YMgNO (space group P4/mmm, #123) by TM => ΔH_f -2.17 eV per atom
Ta3P5 (space group Cmcm, #63) by vdW-DF-cx => DOS within ~0.4 eV of E_F 0.539 states/eV per atom
ScGeS (space group P4/nmm, #129) by r²SCAN+SOC => ΔH_f -1.34 eV per atom
AlB2-type zirconium diboride, -0.5% biaxial strain in the (10-10) plane by PBEsol (remark: without LO-TO splitting) => highest optical phonon frequency at Γ 802 cm^-1
ScRbTe2 (space group R-3m, #166) by r2SCAN => cell length a 4.332 Å, cell length c 25.34 Å, density 4.666 g/cc, average distance from each atom to its closest neighbor 3.134 Å, average distance from Te to its 3 nearest neighbors 2.971 Å
SnBa4SiO8 (space group Pm, #6) by HSE06 (remark: doubtful: the cell and its end members may not have kept one structure) => enthalpy of mixing ΔH_mix from the P21/m end members Ba2SiO4 and Ba2SnO4 29.49 meV per atom
WGeSi (space group Cmmm, #65) by r2SCAN => electron-phonon coupling strength λ 0.102, conduction-electron mean free path at 300 K 34.39 nm
Na4Au2PBi (space group Amm2) by PBEsol (remark: without LO-TO splitting) => highest optical phonon frequency at Γ 315 cm^-1
VCa5O6 (space group C2/m, #12), -2% uniaxial strain along [010] by HSE06 (remark: not the ground state) => softest optical mode frequency at q = 0 (negative if unstable) 183.8 cm^-1
MgRh2NiC (space group P4/mmm) by HISS => elastic stiffness c33 352.0 GPa, elastic stiffness c44 84.14 GPa, Poisson's ratio (Voigt–Reuss–Hill average) 0.295, longitudinal acoustic velocity (polycrystalline average) 6.654 km/s, polycrystalline transverse sound velocity 3.591 km/s, elastic Debye temperature θ_D 521.0 K
Cu2AgFrTe2 (space group C2/m, #12) by r2SCAN => m_e* 0.38 m₀
In3GaAlP5 (space group Cm) by GFN1-xTB (tight binding) => softest optical mode frequency at q = 0 (negative if unstable) 52.61 cm^-1
MgPb3S2Se2 (space group R-3m, #166), on the lattice of Pb3CdS2Se2 by PBEsol => theoretical VBM–CBM gap 0.25 eV
Y2O3 (space group Pbcn), at 20 GPa by r2SCAN => low-frequency dielectric constant 16.8; vs experimental value: Y2O3 (Ia-3) at ambient pressure: static permittivity 15 (approximate value)
GaTi2P (space group R-3m, #166) by HSE06 => theoretical VBM–CBM gap 0.00 eV
Al5Zn3Sr2 (space group P-4m2, #115) by PET-MAD-S 1.6 (machine-learned potential) => softest optical mode frequency at q = 0 (negative if unstable) 75.72 cm^-1
Nb4AsP3 (space group C2, #5) by HSE12s => DOS within ~0.2 eV of E_F 0.085 states/eV per atom
Ta2CN (space group P3m1, #156) by PBEsol => basal-plane ρλ 13.05 10⁻¹⁶ Ω m², ρ_0λ along c 8.501 10⁻¹⁶ Ω m²
WMoSiGe3 (space group Cm) by PBEsol => volume 14.5 Å3/atom
HfZr2SeS5 (space group Cm) by r²SCAN+D3(BJ) => volume 23.1 Å3/atom
Ga5N2P3 (space group Imm2, #44) by r2SCAN => softest optical mode frequency at q = 0 (negative if unstable) 90.93 cm^-1
D03-ordered triiron aluminide, -1% biaxial strain in the (001) plane by MEAM (force field) => E(ε) − E(0) 1.579 meV per atom, direction-averaged in-plane stress σ_ip (positive for tension) -2.052 GPa
BeNaP (space group P63/mmc, #194) by PET-MAD-S 1.6+D3(BJ) (machine-learned potential) => volume 16.4 Å3/atom
In5NP2As2 (space group R3m), -2.4% biaxial strain in the (0001) plane by GFN1-xTB (tight binding) => volume 24.2 Å3/atom